Computed values

| Compound | Symmetry | System | Functional | Density of states within about 0.2 eV of the Fermi level [states/eV per atom] |
|---|---|---|---|---|
| Sr₃Hg₃As₂P | P6̄ | on the lattice of Ca3Hg3As2P | r2SCAN | 0.344 |